DFT results

Al3InN4 (space group P3m1, trigonal), uniaxial strain ∥ [0001]: -2.4% by LDA -> theoretical bandgap 1.68 eV